Computed values

| Crystal | Case | Method | Remark | Solute segregation energy, referenced to a substitutional site in bulk Mo (negative values favour segregation) [eV] |
|---|---|---|---|---|
| Ga at the Σ17 (530)[001] symmetric tilt grain boundary in bcc Mo | substituting for Mo 3.0 Å from the boundary plane, one solute atom per 0.87 nm² | DFT-r2SCAN | this method missed its lab check | -0.25 |